orthorhombic (Pca2_1) Hf<sub>0.5</sub>Zr<sub>0.5</sub>O<sub>2</sub>(001) ferroelectric capacitor with Mo(110) electrodes at zero bias, 8 cation planes thick, ordered alloy, bcc Mo strained to fit the film, abrupt single-domain model, polarization counted from cubic fluorite, with Zn in place of all the outermost cations and 1 O removed for each outermost cation at its top interface, polarized away from the top interface
functional: r2SCAN+rVV10
remark: not checked against measurements
P<sub>z</sub>(film center)/P<sub>z</sub>(bulk): 86 %

short-circuited CoSi<sub>2</sub>(001)/Hf<sub>0.5</sub>Zr<sub>0.5</sub>O<sub>2</sub>(001)/CoSi<sub>2</sub>(001) capacitor with a ferroelectric Pca2_1 film and Si-terminated electrodes, 8 cation planes thick, ordered alloy, fluorite-type CoSi2 strained to fit the film, abrupt single-domain model, polarization counted from cubic fluorite, with 1/2 H added for each outermost cation at its top interface, polarized toward the top interface
functional: r2SCAN+rVV10
remark: not checked against measurements; the electrode is strained by up to 5.1%
P<sub>z</sub>(film center)/P<sub>z</sub>(bulk): 92 %

orthorhombic (Pca2_1) Hf<sub>0.5</sub>Zr<sub>0.5</sub>O<sub>2</sub>(001) ferroelectric capacitor with W(110) electrodes at zero bias, 8 cation monolayers, chemically ordered alloy, epitaxially strained bcc W, ideal abrupt monodomain, nonpolar reference cubic fluorite, Ru substituted for the electrode metal in the plane next to the film at the top interface, P pointing into the top interface
functional: r2SCAN+rVV10
remark: not checked against measurements; an electrode reconstructed
P<sub>z</sub>(film center)/P<sub>z</sub>(bulk): 114 %

orthorhombic (Pca2_1) Hf<sub>0.5</sub>Zr<sub>0.5</sub>O<sub>2</sub>(111) ferroelectric capacitor with Ru(0001) electrodes at zero bias, 6 cation planes thick, ordered alloy, hcp Ru strained to fit the film, abrupt single-domain model, polarization counted from cubic fluorite, with Sr in place of all the outermost cations and 1 O removed for each outermost cation at its top interface, polarized toward the top interface
functional: r2SCAN+rVV10
remark: not checked against measurements
P<sub>z</sub>(film center)/P<sub>z</sub>(bulk): 102 %